trigonal Ti₆C (P-31m) by MS0 → average volume per atom 15.9 Å^3/atom
monoclinic LaYTl₂S₄ (P2/m), +2.4% biaxial strain in the (001) plane, other dimensions held by DFT (r2SCAN) → lowest zone-center optical phonon frequency (negative if imaginary) 20.35 cm⁻¹, one-third of the trace of the high-frequency dielectric tensor 6.184, long-wavelength index of refraction (isotropic average) 2.487
trigonal LaAuCdSb₂ (P3m1), on the lattice of LaAuZnSb2 by hybrid DFT (HSE06) → calculated band gap 0.48 eV
rhombohedral ordered Sn₁.₅Ge₁.₅N₄ (R-3m) by PET-MAD-S 1.6 (machine-learned potential) → formation enthalpy 0.04 eV atom⁻¹
hexagonal SrAuP (P-6m2) by DFT (r2SCAN) → formation enthalpy -1.05 eV atom⁻¹
orthorhombic V₃Cr₂W₇ (Immm) by r2SCAN+SOC → N(E) within ~0.4 eV of EF 0.490 states/eV per atom
rhombohedral ordered Mg₀.₂Cd₀.₈S₀.₂Se₀.₈ (R3m) by r2SCAN+rVV10+SOC → calculated minimum direct energy gap 1.158 eV
Au4Se4Br3F (P1) by PET-MAD-S 1.6 (machine-learned potential) → arithmetic mean of the Voigt and Reuss shear moduli 7.12 GPa, Young's modulus (Voigt–Reuss–Hill average) 18.18 GPa, νH 0.276, polycrystalline longitudinal sound velocity 1.875 km s⁻¹, transverse acoustic velocity vT in polycrystalline form 1.043 km s⁻¹, θD^el 112.8 K
tetragonal ordered Mg₀.₅Cd₀.₅SnBi₂ (I-4) by DFT-PBEsol → average volume per atom 37.4 Å^3/atom
BaSr2GaO (P4/mmm) by revTPSS → formation enthalpy -1.22 eV atom⁻¹
orthorhombic ordered LaRu₂Si₁.₅Ge₀.₅N (Amm2) by PET-OMat-S (machine-learned potential) (remark: doubtful: the cell and its end members may not have kept one structure) → mixing enthalpy with respect to I4/mmm LaRu₂Si₂N and I4/mmm LaRu₂Ge₂N 2.627 meV per atom
tetragonal Ca₂RhLiN (P4/mmm) by DFT-PBEsol → lowest zone-center optical phonon frequency (negative if imaginary) 58.48 cm⁻¹
trigonal KPbIrH₆ (P3m1) by DFT (r2SCAN) → unit-cell parameter a 5.105 Å, c 5.271 Å, crystal density 6.205 g/cm^3, average nearest-neighbor distance 1.875 Å
trigonal ordered HfS₀.₇₅Se₀.₇₅Te₀.₅ (P3m1) by rVV10 → lowest zone-center optical phonon frequency (negative if imaginary) 11.46 cm⁻¹
B11 TiAu (P4/nmm) by PET-OMAD-S (machine-learned potential) → formation enthalpy -0.48 eV atom⁻¹
CaCuGa2Si (Imm2) by HSE12+SOC → N(E) within ~0.2 eV of EF 0.158 states/eV per atom